Within PBE0-D3(BJ)//ωB97X-D3(BJ), the formation of Al(C<sub>2</sub>H<sub>4</sub>)(C<sub>2</sub>H<sub>5</sub>)<sub>2</sub> and HBr from Al(C<sub>2</sub>H<sub>5</sub>)<sub>3</sub> and a free Br atom via gas-phase abstraction is found to have a Δ<sub>r</sub>H(298 K) of -13.6 kJ mol⁻¹.

the gas-phase reaction MoO2Br2 + Si(OH)3(Si(OH)3) → MoO2(Si(OH)3)Br + SiBr(OH)3 (second reactant: a molecular model of an oxygen vacancy, which is an Si-Si bond; surface modeled: silica) was studied in PBE0-D3(BJ)//ωB97X-D3(BJ) (remark: not checked against measurements; a species has a lower, rearranged form), where its Δ<sub>r</sub>H(298 K) equals 11.8 kJ mol⁻¹.

Within r2SCAN-D4//ωB97X-D3(BJ), the metathesis reaction SnCl<sub>2</sub> + SiH(CH<sub>3</sub>)<sub>3</sub> → SnHCl + SiCl(CH<sub>3</sub>)<sub>3</sub> in the gas phase (remark: not checked against measurements) is found to have a Δ<sub>r</sub>H(298 K) of 38.2 kJ mol⁻¹.

Within r2SCAN-D4//ωB97X-D3(BJ), the vapor-phase conversion of GeCl<sub>2</sub> and GeH<sub>3</sub> into GeCl and GeH<sub>3</sub>Cl by an abstraction mechanism is found to have a Δ<sub>r</sub>H(298 K) of 7.8 kJ mol⁻¹.

Within PW6B95-D3(BJ)//ωB97X-D3(BJ), the oxidative addition [Ir(Me-amd)(CO)<sub>2</sub>] + CH<sub>3</sub>OH → [IrH(Me-amd)(CH<sub>3</sub>O)(CO)<sub>2</sub>] in the gas phase (Me-amd: N,N'-dimethylacetamidinate) (remark: the same calculation in ωB97M-V missed its lab check on transition metals' reaction enthalpies; a species has a lower, rearranged form) is found to have a Δ<sub>r</sub>H(298 K) of 26.6 kJ mol⁻¹.

the protolytic elimination of HCl from SnCl<sub>2</sub> + HBr to form SnBrCl in the gas phase was studied in CCSD(T)//ωB97X-D3(BJ), where its Δ<sub>r</sub>H(298 K) equals -12.1 kJ mol⁻¹.

Within PBE0-D3(BJ)//ωB97X-D3(BJ), the metathesis reaction TaHI<sub>4</sub> + BH<sub>3</sub> → TaH<sub>2</sub>I<sub>3</sub> + BH<sub>2</sub>I in the gas phase (remark: not checked against measurements) is found to have a Δ<sub>r</sub>H(298 K) of 59.4 kJ mol⁻¹.

the metathesis reaction CuCl + Ga(CH<sub>3</sub>)<sub>3</sub> → Cu(CH<sub>3</sub>) + Ga(CH<sub>3</sub>)<sub>2</sub>Cl in the gas phase was studied in CCSD(T)//ωB97X-D3(BJ) (remark: not checked against measurements), where its Δ<sub>r</sub>H(298 K) equals -7.2 kJ mol⁻¹.

Within PBE0-D3(BJ)//ωB97X-D3(BJ), the protolytic elimination of HBr from TiBr<sub>3</sub>I + HI to form TiBr<sub>2</sub>I<sub>2</sub> in the gas phase (remark: the same calculation in ωB97M-V missed its lab check on transition metals' reaction enthalpies) is found to have a Δ<sub>r</sub>H(298 K) of 8.6 kJ mol⁻¹.

the oxo-transfer reaction Co(CH<sub>2</sub>CHCH<sub>2</sub>)(CO)<sub>2</sub> + N<sub>2</sub>O → CoO(CH<sub>2</sub>CHCH<sub>2</sub>)(CO)<sub>2</sub> + N<sub>2</sub> in the gas phase was studied in PW6B95-D3(BJ)//ωB97X-D3(BJ) (remark: the same calculation in ωB97M-V missed its lab check on transition metals' reaction enthalpies; a species has a lower, rearranged form), where its Δ<sub>r</sub>H(298 K) equals -46.9 kJ mol⁻¹.

the gas-phase abstraction Al(CH3CH(CH3)O)(CH3)2 + Br → Al(CH3CH(CH3)O)(CH2)(CH3) + HBr was studied in PW6B95-D3(BJ)//ωB97X-D3(BJ), where its Δ<sub>r</sub>H(298 K) equals 51.0 kJ mol⁻¹.

Within PBE0-D3(BJ)//ωB97X-D3(BJ), the gas-phase protolysis Nb(OH)F4 + H2O → Nb(OH)2F3 + HF (remark: the same calculation in ωB97M-V missed its lab check on transition metals' reaction enthalpies) is found to have a Δ<sub>r</sub>H(298 K) of 29.6 kJ mol⁻¹.